First-principles data

| compound | case | method | remark | standard Gibbs free energy change at 25 °C [kJ/mol] |
|---|---|---|---|---|
| aqueous conversion of [Co(C2H6O7P2)(H2O)4]⁺ (octahedral, singlet, ligand bound by 2 phosphoryl O, protonated at alcohol O and phosphoryl O ×2) to [Co(C2H6O7P2)(H2O)5]⁺ (octahedral, singlet, ligand bound by 1 phosphoryl O, protonated at alcohol O and phosphoryl O ×2) | balanced by liquid water; ligand, in any protonation state: 1-hydroxyethane-1,1-diphosphonate | PBE0-D3(BJ)/SMD//B3LYP-D4 with no outer waters | not checked against measurements | 28.3 |
| aqueous conversion of [In(NH2OH)(H2O)5]³⁺ (octahedral, singlet, ligand bound by 1 O on N, protonated at amine N) to [In(NH2OH)(H2O)6]³⁺ (capped trigonal prismatic, singlet, ligand bound by 1 O on N, protonated at amine N) | balanced by liquid water; ligand, in any protonation state: hydroxylamine | ωB97M-V/SMD//B3LYP-D4 with 12 explicit outer waters and a learned potential's vibrations | not checked against measurements; unsure by about 10 kJ/mol | 33.0 |
| the aqueous conversion of [Ce(C2O4)2(H2O)4]⁻ (dodecahedral, doublet, ligand bound by 4 carboxyl O) to [Ce(C2O4)2(H2O)2]⁻ (trigonal prismatic, doublet, ligand bound by 4 carboxyl O) | balanced by liquid water; ligand, in any protonation state: oxalate | r2SCAN-D4/SMD//B3LYP-D4 with no outer waters | not checked against measurements; Ce's f orbital was held fixed, which can move it by several kJ/mol | 9.7 |
| aqueous conversion of [Ce(OH)2(H2O)5]⁺ (distorted capped trigonal prismatic, doublet) to [Ce(OH)2(H2O)4]⁺ (octahedral, doublet) | reaction balanced with liquid water | r2SCAN-D4/SMD//B3LYP-D4 with no outer waters | not checked against measurements; Ce's f orbital was held fixed, which can move it by several kJ/mol | -0.7 |
| aqueous conversion of [Ni(C6H6O7)(H2O)3] (octahedral, triplet, ligand bound by 1 alcohol OH and 2 carboxyl O, protonated at carboxyl O and coordinated alcohol O) to [Ni(C6H6O7)(H2O)5] (octahedral, triplet, ligand bound by 1 carboxyl O, protonated at alcohol O and carboxyl O) | balanced by liquid water; ligand, in any protonation state: citrate | PBE0-D3(BJ)/SMD//B3LYP-D4 with no outer waters | not checked against measurements | 19.0 |
| aqueous conversion of [HfF2(OH)3(H2O)]⁻ (octahedral, singlet) to [HfF2(OH)3(H2O)2]⁻ (pentagonal bipyramidal, singlet) | reaction balanced with liquid water | r2SCAN-D4/SMD//B3LYP-D4 with no outer waters | not checked against measurements | 26.2 |
| the aqueous conversion of [Au(C2H8NO)(OH)(H2O)2]³⁺ (square planar, singlet, ligand bound by 1 amine N, protonated at alcohol O ×2) to [Au(C2H7NO)(H2O)3]³⁺ (square planar, singlet, ligand bound by 1 amine N, protonated at alcohol O) | balanced by liquid water; ligand, in any protonation state: ethanolamine | r2SCAN-D4/SMD//B3LYP-D4 with no outer waters | not checked against measurements; a structure keeps a stray imaginary mode | 5.6 |
| the aqueous conversion of [Ga(H2PO4)(OH)(H2O)4]⁺ (octahedral, singlet, ligand bound by 1 phosphoryl O, protonated at phosphoryl O ×2) to [Ga(H2PO4)(OH)(H2O)3]⁺ (trigonal bipyramidal, singlet, ligand bound by 1 phosphoryl O, protonated at phosphoryl O ×2) | balanced by liquid water; ligand, in any protonation state: phosphate | LC-ωPBE-D3(BJ)/SMD//B3LYP-D4 with no outer waters | not checked against measurements | 14.6 |
| aqueous conversion of [Hf(C3H4O3)(OH)2(H2O)3] (pentagonal bipyramidal, singlet, ligand bound by 1 alcohol O and 1 carboxyl O) to [Hf(C3H5O3)(OH)3(H2O)] (octahedral, singlet, ligand bound by 1 alcohol OH and 1 carboxyl O, protonated at coordinated alcohol O) | balanced by liquid water; ligand, in any protonation state: L-lactate | ωB97M-V/SMD//B3LYP-D4 with no outer waters | not checked against measurements | -14.9 |
| aqueous conversion of [Cu(C5H8NO2)(H2O)] (distorted T-shaped, singlet, ligand bound by 1 amine N and 1 carboxyl O) to [Cu(C5H8NO2)(H2O)3] (seesaw, singlet, ligand bound by 1 amine N) | balanced by liquid water; ligand, in any protonation state: L-prolinate | LC-ωPBE-D3(BJ)/SMD//B3LYP-D4 with no outer waters | not checked against measurements | 37.1 |
| aqueous conversion of [NbO(C3H2O4)(OH)(H2O)2] (distorted octahedral, singlet, ligand bound by 2 carboxyl O) to [NbO(C3H3O4)(OH)2(H2O)2] (octahedral, singlet, ligand bound by 1 carboxyl O, protonated at carboxyl O) | balanced by liquid water; ligand, in any protonation state: malonate | r2SCAN-D4/SMD//B3LYP-D4 with no outer waters | not checked against measurements | -2.6 |
| aqueous conversion of [Y(HPO4)(H2O)8]⁺ (capped square antiprismatic, singlet, ligand bound by 1 phosphoryl O, protonated at phosphoryl O) to [Y(HPO4)(H2O)7]⁺ (square antiprismatic, singlet, ligand bound by 1 phosphoryl O, protonated at phosphoryl O) | balanced by liquid water; ligand, in any protonation state: phosphate | r2SCAN-D4/SMD//B3LYP-D4 with no outer waters | not checked against measurements | -6.0 |
| the aqueous conversion of [Zn(C6H5O2)(H2O)4]⁺ (octahedral, singlet, ligand bound by 1 phenolic O and 1 phenolic OH, protonated at coordinated phenolic O) to [Zn(C6H5O2)(H2O)3]⁺ (trigonal bipyramidal, singlet, ligand bound by 1 phenolic O and 1 phenolic OH, protonated at coordinated phenolic O) | balanced by liquid water; ligand, in any protonation state: catecholate | PBE0-D3(BJ)/SMD//B3LYP-D4 with no outer waters | not checked against measurements | 2.8 |
| aqueous conversion of [TeO(C6H4O2)(OH)3]⁻ (octahedral, singlet, ligand bound by 2 phenolic O) to [TeO(C6H5O2)(OH)4]⁻ (octahedral, singlet, ligand bound by 1 phenolic O, protonated at phenolic O) | balanced by liquid water; ligand, in any protonation state: catecholate | LC-ωPBE-D3(BJ)/SMD//B3LYP-D4 with no outer waters | not checked against measurements | 28.9 |
| aqueous conversion of [Zn(C3H6NO3)(H2O)4]⁺ (octahedral, singlet, ligand bound by 1 amine N and 1 carboxyl O, protonated at alcohol O) to [Zn(C3H6NO3)(H2O)3]⁺ (square pyramidal, singlet, ligand bound by 1 amine N and 1 carboxyl O, protonated at alcohol O) | balanced by liquid water; ligand, in any protonation state: L-serinate | LC-ωPBE-D3(BJ)/SMD//B3LYP-D4 with no outer waters | not checked against measurements | -1.5 |
| aqueous conversion of [FeCl2(OH)(H2O)]⁻ (distorted tetrahedral, quintet) to [FeCl2(OH)(H2O)2]⁻ (trigonal bipyramidal, quintet) | reaction balanced with liquid water | r2SCAN-D4/SMD//B3LYP-D4 with no outer waters | not checked against measurements | 2.3 |
| aqueous conversion of [Ga(C2H8N2)2(H2O)2]³⁺ (octahedral, singlet, ligand bound by 4 amine N) to [Ga(C2H9N2)2(OH)2(H2O)]³⁺ (trigonal bipyramidal, singlet, ligand bound by 2 amine N, protonated at amine N ×2) | balanced by liquid water; ligand, in any protonation state: ethylenediamine | PBE0-D3(BJ)/SMD//B3LYP-D4 with no outer waters | not checked against measurements | 26.7 |
| aqueous conversion of [Ti(C2H4NO2)2(OH)2] (distorted octahedral, singlet, ligand bound by 2 amine N and 2 carboxyl O) to [TiO(C2H4NO2)2] (square pyramidal, singlet, ligand bound by 2 amine N and 2 carboxyl O) | balanced by liquid water; ligand, in any protonation state: glycinate | r2SCAN-D4/SMD//B3LYP-D4 with no outer waters | not checked against measurements | 32.3 |
| aqueous conversion of [Mg(C3H2O4)(H2O)4] (octahedral, singlet, ligand bound by 2 carboxyl O) to [Mg(C3H2O4)(H2O)5] (octahedral, singlet, ligand bound by 1 carboxyl O) | balanced by liquid water; ligand, in any protonation state: malonate | LC-ωPBE-D3(BJ)/SMD//B3LYP-D4 with no outer waters | not checked against measurements | 25.7 |
| aqueous conversion of [Sc(C4H4O6)(H2O)4]⁺ (pentagonal bipyramidal, singlet, ligand bound by 1 alcohol OH and 2 carboxyl O, protonated at alcohol O and coordinated alcohol O) to [Sc(C4H4O6)(H2O)3]⁺ (octahedral, singlet, ligand bound by 1 alcohol OH and 2 carboxyl O, protonated at alcohol O and coordinated alcohol O) | balanced by liquid water; ligand, in any protonation state: L-tartrate | LC-ωPBE-D3(BJ)/SMD//B3LYP-D4 with no outer waters | not checked against measurements | 6.4 |
| the aqueous conversion of [BiF3(H2O)2] (distorted square pyramidal, singlet) to [BiF3(H2O)] (seesaw, singlet) | balanced by liquid water | PBE0-D3(BJ)/SMD//B3LYP-D4 with no outer waters | not checked against measurements | -2.5 |
| aqueous conversion of [ZrBr(OH)3(H2O)2] (distorted octahedral, singlet) to [ZrBr(OH)3(H2O)3] (pentagonal bipyramidal, singlet) | reaction balanced with liquid water | r2SCAN-D4/SMD//B3LYP-D4 with no outer waters | not checked against measurements | 35.4 |
| aqueous conversion of [Ba(C5H7O2)(H2O)7]⁺ (distorted tricapped trigonal prismatic, singlet, ligand bound by 2 carbonyl O) to [Ba(C5H7O2)(H2O)5]⁺ (capped octahedral, singlet, ligand bound by 2 carbonyl O) | balanced by liquid water; ligand, in any protonation state: acetylacetonate | r2SCAN-D4/SMD//B3LYP-D4 with no outer waters | not checked against measurements | 1.7 |
| aqueous conversion of [Cu(CH5N)(H2O)3]⁺ (roughly seesaw, singlet, ligand bound by 1 amine N) to [Cu(CH5N)(H2O)]⁺ (linear, singlet, ligand bound by 1 amine N) | balanced by liquid water; ligand, in any protonation state: methylamine | ωB97M-V/SMD//B3LYP-D4 with no outer waters | not checked against measurements | -12.6 |